[MGGAC] MgScPt4Ga2 in Amm2, lattice parameters set to MgScPt4Si2 values: D(E) averaged from about 0.2 eV below to about 0.2 eV above EF = 0.299 states/eV per atom
[SG4] BaTa4C6 in P4/mmm, +1% uniaxial strain along [110]: D(E) averaged from about 0.4 eV below to about 0.4 eV above EF = 0.553 states/eV per atom, E_strain = 0.406 meV per atom, longitudinal stress in uniaxial tension (+) or compression (−) = 0.914 GPa
[MACE-MPA-0 (machine-learned potential)] ScAuAg in I4mm (remark: without LO-TO splitting): top zone-centre optical mode = 200 cm-1
[LDA] NbMnRuGa in F-43m: magnetic moment = 0.20 μB per atom
[vdW-DF-C09] FeI3 in P63/mcm, lattice parameters set to RuI3 values: magnetic moment = 0.99 μB per atom
[PBEsol] LaLu5IrSe2 in Amm2, lattice parameters set to LaLu5IrTe2 values: theoretical band gap Eg = 0.00 eV
[PBEsol] Nb4GaC2 in R-3m: atomic volume = 14.1 Å^3/atom
[PBEsol] Cd3Zn5Se4Te4 in R3m, uniaxial [0001] strain of -2.25%, laterally clamped: E_strain = 4.520 meV per atom, longitudinal stress in uniaxial tension (+) or compression (−) = -2.193 GPa
[LDA] Zr2VMnGe2 in P-4m2: frequency of the lowest Γ-point optical mode (negative values denote imaginary frequencies) = 70.96 cm-1
[vdW-DF-C09] Zn2HgP6F6 in C2/m: bulk elastic modulus = 56 GPa
[rVV10] BaGe3Te4 in Pm: E_form = -0.49 eV atom⁻¹
[r2SCAN] K2SiAsP in Ima2, -2.4% uniaxial strain along [001]: E_strain = 1.850 meV per atom, longitudinal stress in uniaxial tension (+) or compression (−) = -0.869 GPa